## VS (vanadium monosulfide) (space group No. 187), neutral v(V), S-rich case, periodic cell with 36 atoms
DFT-r2SCAN results
defect formation energy: -1.21 eV

## Ta3NbC (space group No. 2), neutral V(Ta) (site 1 of 3), 30-site supercell, all Δμ = 0 relative to the elemental phases
DFT-r2SCAN results
defect formation energy: 3.50 eV

## Ti2Pt3Pd3 (space group No. 194), neutral V(Pt), 48-site supercell, all Δμ = 0 relative to the elemental phases
r²SCAN+SOC results
remark: doubtful: it includes the strain energy of another functional's geometry
defect formation energy: 2.54 eV

## Nb2CN (space group No. 187), neutral V(N) (site 1 of 2), 48-site supercell, all Δμ = 0 relative to the elemental phases
MS1 results
remark: doubtful: it includes the strain energy of another functional's geometry
defect formation energy: 3.58 eV

## NbOCl2Br (space group No. 5), neutral V(Nb), 30-site supercell, all Δμ = 0 relative to the elemental phases
rVV10 results
defect formation energy: 10.16 eV

## AlB2PAs2 (space group No. 44), neutral P(As), 30-site supercell, all Δμ = 0 relative to the elemental phases
DFT-PBEsol results
defect formation energy: -0.48 eV

## BaFeO6I (space group P312), neutral Ba interstitial, 27-atom cell, from the pure elements
DFT-r2SCAN results
remark: not the ground state; doubtful
defect formation energy: -2.19 eV

## HfZr6In (space group No. 123), neutral Hf(i), 32-site supercell, all Δμ = 0 relative to the elemental phases
SG4 results
remark: doubtful: it includes the strain energy of another functional's geometry
defect formation energy: 2.86 eV

## Y3GeC (space group Cmcm), neutral Ge vacancy, 30-atom cell, from the pure elements
DFT-r2SCAN results
defect formation energy: 2.77 eV

## Sr2Zn4InAl3 (space group No. 115), neutral Al(Zn) (site 1 of 3), 30-site supercell, all Δμ = 0 relative to the elemental phases
DFT-r2SCAN results
defect formation energy: -0.12 eV

## Na2NiVF7 (space group No. 74), neutral v(Ni), 44-site supercell, all Δμ = 0 relative to the elemental phases
DFT-r2SCAN results
remark: not the ground state
defect formation energy: 2.25 eV

## SrCaCu2P2 (space group No. 164), neutral V(Cu), 24-site supercell, all Δμ = 0 relative to the elemental phases
r²SCAN-L results
remark: doubtful: it includes the strain energy of another functional's geometry
defect formation energy: 0.54 eV

## AgCu2Al (space group P4mm), neutral Cu vacancy (9-fold site), 32-atom cell, from the pure elements
DFT-r2SCAN results
defect formation energy: 0.70 eV

## WMoRuRh (space group No. 47), neutral Mo(Rh), 32-site supercell, all Δμ = 0 relative to the elemental phases
DFT-PBEsol results
defect formation energy: 1.58 eV

## Ga5AlAs2Sb4 (space group Pmm2), neutral Ga-on-Sb antisite (site 4 of 4), 24-atom cell, from the pure elements
r²SCAN+D4 results
remark: doubtful
defect formation energy: 1.51 eV

## Mg3Y4Ir (space group No. 123), neutral V(Y) (14-fold site), 32-site supercell, all Δμ = 0 relative to the elemental phases
DFT-r2SCAN results
defect formation energy: 1.76 eV